First-principles data

Within Boltzmann equation in the hybrid HSE06, with La's mass set to 300, La₂SnSe (I4₁/amd, tetragonal) (temperature: 300, mass of: La, mass: 300.0) is found to have a mean relative phonon linewidth at 300 K (BTE, HSE06, one element's mass changed) of 1.08 %, a κC/(κP + κC) at T = 300 K (phonon BTE, HSE06, mass substitution on one element) of 2.00 %, a 4ph share of the total scattering rate of heat-carrying phonons at 300 K (HSE06 phonon BTE, mass substitution on one element) of 7.6 % and a MFP above which phonons carry half of the heat at 300 K (HSE06 Boltzmann transport, mass of one element altered) of 57.1 nm.
Within HSE06 hybrid DFT, LaRhS3 (Pnma) is found to have a theoretical band gap Eg of 1.27 eV.
Within r2SCAN meta-GGA, MnTaO4 (P2/c) is found to have a modulus of rigidity (G) of 84 GPa and a Young modulus of 221 GPa.
Tl₂P₂S₆ (Immm, orthorhombic) (temperature: 600, carriers: holes, doping: 19) was studied in r2SCAN meta-GGA, where its AMSET-calculated p-type mobility at 600 K along the axis with the second-highest mobility equals 1 cm²/(V s), its polar optical phonon (POP) fraction of intrinsic hole scattering at 600 K equals 98 %, its 1/τ_POP (holes, pure crystal, 600 K) equals 990.9 per ps, its μh (p = 10¹⁹ cm⁻³, 600 K, AMSET) equals 1 cm²/(V s), its σ (p = 10¹⁹ cm⁻³, 600 K, AMSET) equals 1 S/cm and its p-type PF_max (AMSET, best axis, 600 K) equals 6.6 μW/(cm K²).
Within r²SCAN with the coupling to phonons, Sc₄P₃S (I4/mmm, tetragonal) is found to have a r2SCAN electronic specific heat coefficient γ, including any spin-orbit correction of 4.81 mJ/(mol K²).
Li₂CdSnTe₄ (I4̄, tetragonal) was studied in r2SCAN meta-GGA, where its formation energy equals -0.68 eV atom⁻¹.
La₃Sb₃N (C2/m, monoclinic) was studied in r²SCAN+rVV10, where its cell volume per atom equals 29.1 A^3/atom.
Within r2SCAN meta-GGA, Mg4ZnS5 (R3m) is found to have a net spin moment of 0.00 μ_B/atom.